Simulation summary

compound	space group	functional	remark	result
ErSnGe	Cmcm	DFT (r2SCAN)	-	formation energy -0.65 eV per atom
MnPd$_5$P	P4/mmm	DFT (r2SCAN)	-	resistivity times mean free path along worst axis 19.1 ×10⁻¹⁶ Ω m²; spin polarisation of current 39 %
Mn$_2$Pd$_6$Ag	C2/m	DFT (r2SCAN)	metallic, and in good metals electrons carry most of the heat	bulk over shear modulus 2.87; longitudinal sound speed 4.64 km/s; transverse sound speed 2.26 km/s; mean sound speed 2.54 km/s; Debye temperature 306 K; minimum lattice thermal conductivity 0.83 W/(m K)
ErZn$_5$	P6$_3$/mmc	DFT (r2SCAN)	-	states at the Fermi level per eV per atom of its element (Er 5d) 0.72; states at the Fermi level per eV per atom of its element (Zn 3d) 0.007
SrCu$_3$Al$_5$	Cmcm	DFT (r2SCAN)	-	calculated band gap 0.00 eV
NaEuMo2O8	I-4	hybrid DFT (HSE06)	-	calculated band gap 3.05 eV
Mn$_2$RhTe$_6$	P$\bar{3}$1m	r²SCAN+rVV10	-	magnetic moment 0.00 μB per atom
C10H11N3O3	Cc	r²SCAN+rVV10	-	volume 8.8 Å³ per atom
Mg$_8$Ir$_2$Bi$_3$	Cmmm	DFT (r2SCAN)	-	states at Fermi level with spin-orbit coupling 0.41 per eV per atom
Rb$_2$CrTiS$_4$	Fddd	r²SCAN+rVV10	-	site moments (Cr) 2.98 μB; site moments (Ti) 0.35 μB
KCdB$_3$O$_6$	C2/c	DFT (r2SCAN)	-	formation energy -2.34 eV per atom
Nb$_3$ZnN	Cmcm	DFT (r2SCAN)	-	calculated band gap 0.00 eV